Computed values

Formula  Symmetry  Case  Functional  Remark  Result
α-Al2O3  R-3c  Ga on Al's site next to a vacancy of O, charge -2  DFT (r2SCAN)  -  Bader charge of O (mean over 2 atoms 2.0 Å from the defect's centre) -1.61 e; Bader charge of O (one atom 2.2 Å from the defect's centre) -1.64 e; Bader charge of O (one atom 2.5 Å from the defect's centre) -1.66 e; Bader charge of Al (one atom 2.5 Å from the defect's centre) 2.41 e; Bader charge of O (one atom 2.6 Å from the defect's centre) -1.65 e; Bader charge of Al (one atom 2.8 Å from the defect's centre, the lower in value of 2 sorts there) 2.31 e
monoclinic ZrO2  P21/c  F on O's site next to Y on Zr's site, charge 0, on the O site with 3 Zr at 2.05 to 2.16 Å  DFT (r2SCAN)  -  Bader charge of O (one atom 2.2 Å from the defect's centre) -1.37 e; Bader charge of O (mean over 2 atoms 2.3 Å from the defect's centre) -1.31 e; Bader charge of O (one atom 2.7 Å from the defect's centre) -1.37 e; Bader charge of Zr (one atom 2.8 Å from the defect's centre) 2.66 e; Bader charge of O (one atom 2.9 Å from the defect's centre) -1.37 e; Bader charge of Zr (one atom 3.1 Å from the defect's centre) 2.66 e
bare (10-10) face of GaN  -  O atom (bonded to O, and to N of the surface) of intact adsorbed O2, coverage 1.01 per nm²  r2SCAN on r2SCAN+rVV10 geometries  -  Bader charge of O (ground state) -0.26 e
pristine am-HfO2 surface  -  surface O atom (bonded to H and 2 Hf; donating an H bond to O; 0.5 Å below the adsorbate-free surface's top heavy atom) beside reacted acetic acid (split into C2H3O2 (on Hf) and H (on O)), coverage 0.84 per nm²  r2SCAN on r2SCAN+rVV10 geometries  one small patch, and a learned potential made the glass; other products may be lower  Bader charge of O (ground state) -1.36 e; Bader charge of O (with the core hole, counting its charge) -0.81 e
bare (10-10) face of AlN  -  O atom (in C5H2F5O2; bonded to H and C, and to Al of the surface; donating an H bond to O) of reacted hexafluoroacetylacetone (enol) (split into C5H2F5O2 (on Al and N) and F (on Al)), coverage 1.08 per nm²  r2SCAN on r2SCAN+rVV10 geometries  other products may be lower  Bader charge of O (ground state) -1.30 e; Bader charge of O (with the core hole, counting its charge) -0.80 e; adsorbate's gain of Bader electrons with the core hole (which overstates the charge transfer) 0.22
pristine (110) facet of rutile-type SnO2  -  surface O atom (bonded to H and 2 Sn; level with the adsorbate-free surface's top heavy atom) beside reacted HCOOH (split into CHO2 (on Sn) and H (on O)), coverage 0.78 per nm²  r2SCAN on r2SCAN+rVV10 geometries  other products may be lower  Bader charge of O (ground state) -1.28 e; Bader charge of O (with the core hole, counting its charge) -0.84 e
tetragonal STO  I4/mcm  vacancy–F defect pair (Vac_{Ti}–F_{O}), charge -3, on the O site with 2 Ti at 1.96 Å and 4 Sr at 2.67 to 2.85 Å, atom: O with 1 Ti at 1.78 Å and 4 Sr at 2.51 to 2.78 Å, 2.1 Å from the defect  DFT (r2SCAN)  -  Bader charge of O (ground state) -1.22 e; change in the Bader charge of O (from the perfect crystal) 0.09 e
α-cristobalite SiO2(101) surface with 4.9 single silanol groups per nm²  -  O atom (in Cl2HO3Si; bonded to 2 O) of the adsorbed product of the step O-SiHCl2* + O3 → O-SiCl2(OOOH)* (earlier: SiHCl3 binds at O-H and loses Cl as HCl), coverage 0.61 per nm²  r2SCAN on r2SCAN+rVV10 geometries  the product may have lower forms  Bader charge of O (ground state) -0.04 e
W(110) surface with a 1/2 ML (2×1) oxygen overlayer in threefold sites  -  surface O atom (bonded to 3 W, and to Ti of the adsorbate; 0.1 Å above the adsorbate-free surface's top heavy atom; one of 2 alike) beside the adsorbed product of the step Ti(NMe2)4 → Ti(NMe2)3* + NMe2*, coverage 0.88 per nm²  r2SCAN on r2SCAN+rVV10 geometries  the product may have lower forms  Bader charge of O (ground state) -1.22 e; Bader charge of O (with the core hole, counting its charge) -0.81 e; range of the initial-state O 1s shifts over the like atoms (highest less lowest) 0.30 eV
rhombohedral LAO  R-3c  Ni incorporated on the Al sublattice, charge +1  DFT (r2SCAN)  -  Bader charge of O (mean over 6 atoms 1.9 Å from the defect's centre) -1.29 e; Bader charge of La (mean over 8 atoms 3.3 Å from the defect's centre) 2.16 e; Bader charge of Al (mean over 2 atoms 3.8 Å from the defect's centre) 2.52 e
H-covered Ge(100)-p(2×1) with all dimers doubly occupied (one H per dimer Ge)  -  O atom (in Cl2MoO2; bonded to Mo, and to Ge of the surface) of reacted MoO2Cl2 (inserted into a surface Ge-Ge bond), coverage 0.78 per nm²  r2SCAN on r2SCAN+rVV10 geometries  other products may be lower  Bader charge of O (ground state) -1.09 e
hydroxyl-covered anatase TiO2(001) with a terminal OH density of 4.7 × 10¹⁴ cm⁻²  -  surface O atom (bonded to Ti, and to Si of the adsorbate; 0.4 Å above the adsorbate-free surface's top heavy atom) beside reacted SiH2I2 (split into H2ISi (on O) and I (on Ti)), coverage 0.78 per nm²  r2SCAN on r2SCAN+rVV10 geometries  the real surface's full reconstruction is left out; other products may be lower  Bader charge of O (ground state) -1.44 e; Bader charge of O (with the core hole, counting its charge) -0.86 e